First-principles data

compound & system & method & remark & result \\
\hline
clean Si(001)-2×1 with its top two layers of Ge & neutral Pb atom on Si's site, 2.36 nm² simulation cell & RPBE//r2SCAN+rVV10 & r2SCAN+rVV10 missed its lab check & E(layer 3, between dimer rows) − E(layer 9) -0.45 eV; segregation energy from layer 9 to layer 4 (between dimer rows), negative if favorable -0.22 eV; segregation energy to the 4th atomic layer from the 9th, under a dimer row (negative = energetically favored) -0.09 eV; layer-9-to-layer-6 segregation energy, negative values favour segregation -0.05 eV \\
H-passivated Si(001)-(2×1) with +1.5% biaxial in-plane strain & neutral N atom on Si's site, 2.44 nm² simulation cell & HSE06-D3(BJ)//r2SCAN+rVV10 & r2SCAN+rVV10 missed its lab check; includes a rearrangement of the surface & E(layer 3, between dimer rows) − E(layer 9) 0.30 eV; ΔE_seg (L9 → L3, sub-dimer-row site), <0 favourable -0.58 eV; segregation energy from layer 9 to layer 4 (between dimer rows), negative if favorable 0.24 eV; segregation energy to the 4th atomic layer from the 9th, under a dimer row (negative = energetically favored) -0.30 eV; layer-9-to-layer-6 segregation energy, negative values favour segregation 0.00 eV \\
H-passivated Si(001)-(2×1) with −1.5% biaxial in-plane strain & neutral S atom on Si's site, 2.29 nm² simulation cell & RPBE//r2SCAN+rVV10 & r2SCAN+rVV10 missed its lab check & E(layer 3, between dimer rows) − E(layer 9) 0.16 eV; segregation energy from layer 9 to layer 4 (between dimer rows), negative if favorable 0.03 eV; segregation energy to the 4th atomic layer from the 9th, under a dimer row (negative = energetically favored) 0.07 eV; layer-9-to-layer-6 segregation energy, negative values favour segregation 0.00 eV; E_seg (layer 9 → layer 1), with that site's H released as ½ H2(g), negative if favorable -1.22 eV \\